crystal  space group  theory  cell volume per atom [Å^3/atom]
InGaSeTe  Cm, No. 8  PET-OMAD-S+D3(BJ) (machine-learned potential)  27.6